Calculated properties

Q: What does r²SCAN+rVV10 give for the (110) surface of Hf2Ta3C5 (I4/mmm) (6.8 Å film) (remark: doubtful: it includes the strain energy of another functional's geometry)?
A: The surface formation energy is 1.97 J/m².

Task: estimate the PET-MAD-S 1.6+D3(BJ) (machine-learned potential) result for the (001) surface of SrI2 (Pnma) (4.3 Å film).
Answer: surface formation energy 0.33 J/m²

Q: What does PET-OMat-S (machine-learned potential) give for the (110) surface plane of coloradoite (HgTe) (4.7 Å film)?
A: The surface formation energy is 0.07 J/m².

Task: estimate the DFT-PBE result for the (111) surface of MgIn3 (Pm-3m) (10.7 Å film).
Answer: surface formation energy 0.32 J/m²

Task: estimate the DFT-PBE result for a ZrN(10-10) slab (No. 194) (11.0 Å film) (remark: doubtful: it includes the strain energy of another functional's geometry).
Answer: surface formation energy 2.05 J/m²

Q: What does DFT-PBEsol give for a ZrNbCN(11-20) slab (No. 160) (4.8 Å film)?
A: The surface formation energy is 3.12 J/m².

Q: What does SevenNet-l3i5 (machine-learned potential) give for an InGa2As3(100) slab (No. 44) (4.1 Å film)?
A: The surface formation energy is 0.42 J/m².

Task: estimate the DFT-PBEsol result for a GeTe(001) slab (No. 62) (4.3 Å film) (remark: doubtful: it includes the strain energy of another functional's geometry).
Answer: surface formation energy 0.26 J/m²

Task: estimate the DFT-PBE result for a cuprite Cu2O(111) slab (9.8 Å film) (remark: doubtful: it includes the strain energy of another functional's geometry).
Answer: surface formation energy 0.70 J/m²

Q: What does DFT (LDA) give for a Si4C(100) slab (No. 119) (7.0 Å film) (remark: doubtful: it includes the strain energy of another functional's geometry)?
A: The surface formation energy is 1.37 J/m².

Task: estimate the rev-vdW-DF2 result for a zincblende GaAs(110) slab (No. 216) (4.0 Å film) (remark: doubtful: it includes the strain energy of another functional's geometry).
Answer: surface formation energy 0.61 J/m²
Measurements on it find a surface energy of 0.73 J/m² (single crystal, (110) face, indentation bend fracture).

Q: What does WC give for a NiAs-type PtSb(10-10) slab (No. 194) (3.7 Å film) (remark: doubtful: it includes the strain energy of another functional's geometry)?
A: The surface formation energy is 0.91 J/m².

Q: What does DFT (LDA) give for a rutile VO2(100) slab (No. 136) (11.3 Å film) (remark: doubtful: it includes the strain energy of another functional's geometry)?
A: The surface formation energy is 1.00 J/m².

Task: estimate the DFT-PBE result for the (001) surface of Ta2O5 (C2/m) (13.8 Å film) (remark: doubtful: it includes the strain energy of another functional's geometry).
Answer: surface formation energy 0.74 J/m²

Task: estimate the revPBE result for a cubic LuH2(111) slab (14.5 Å film) (remark: doubtful: it includes the strain energy of another functional's geometry).
Answer: surface formation energy 0.74 J/m²

Task: estimate the PET-OMat-S (machine-learned potential) result for a PtNiSi2(100) slab (No. 31) (5.3 Å film).
Answer: surface formation energy 1.47 J/m²

Q: What does MS2 give for a MgTe(10-10) slab (No. 181) (14.2 Å film) (remark: doubtful: it includes the strain energy of another functional's geometry)?
A: The surface formation energy is 0.42 J/m².

Q: What does DFT-r2SCAN give for an In2AlSb3(100) slab (No. 119) (4.6 Å film)?
A: The surface formation energy is 0.42 J/m².

Q: What does DFT-r2SCAN give for the (100) surface of W2Mo (C2/m) (14.3 Å film) (remark: doubtful: it includes the strain energy of another functional's geometry)?
A: The surface formation energy is 3.95 J/m².

Task: estimate the DFT-PBE result for a Sn4C3Ge(11-20) slab (No. 156) (5.6 Å film).
Answer: surface formation energy 0.55 J/m²

Q: What does PET-MAD-S 1.6 (machine-learned potential) give for a Cd2ZnS2Se(010) slab (No. 44) (18.2 Å film)?
A: The surface formation energy is 0.47 J/m².

Task: estimate the DFT-PBEsol result for a CdZnSSe(11-20) slab (No. 160) (4.1 Å film).
Answer: surface formation energy 0.35 J/m²

Task: estimate the DFT-PBEsol result for the (0001) surface of Sc2O3 (R-3c) (7.1 Å film).
Answer: surface formation energy 1.24 J/m²

Task: estimate the PET-OMAD-S (machine-learned potential) result for a baddeleyite-type TaNO(010) slab (7.6 Å film).
Answer: surface formation energy 3.16 J/m²